First-principles data

## a-SiO2 (normal density, bond-switching model), one CH4 molecule, at the TS, bottleneck of one cell, ring = 7 Si + 7 O, d(bottleneck center–nearest atom) = 2.29 Å in the unperturbed host, guest–host d_min = 2.18 Å for H···O
r²SCAN+rVV10 results
remark: the glass is a bond-switching model
harmonic wavenumber of the guest with the glass held still (highest mode): 3350 cm-1
harmonic wavenumber of the guest with the glass held still (2nd highest mode): 3270 cm-1
harmonic wavenumber of the guest with the glass held still (3rd highest mode): 3210 cm-1
harmonic wavenumber of the guest with the glass held still (4th highest mode): 3060 cm-1
harmonic wavenumber of the guest with the glass held still (5th highest mode): 1570 cm-1
harmonic wavenumber of the guest with the glass held still (6th highest mode): 1550 cm-1

## porous OSG (SiCOH) with CH3/Si = 2/3 (Si27C18O45H54 cell), one Xe atom, at rest in the deepest energy well of a single cell, centered 3.34 Å from the closest atom of the undisturbed matrix, with a closest contact of 3.38 Å between Xe and H
r²SCAN+rVV10 results
remark: the glass is a bond-switching model
harmonic wavenumber of the guest with the glass held still (highest mode): 30 cm-1
harmonic wavenumber of the guest with the glass held still (2nd highest mode): 20 cm-1
harmonic wavenumber of the guest with the glass held still (3rd highest mode): 20 cm-1